Computed values

Compound, Symmetry, Theory, Bulk modulus B [GPa]
BaSrIrGa, R3m, r2SCAN+rVV10, 27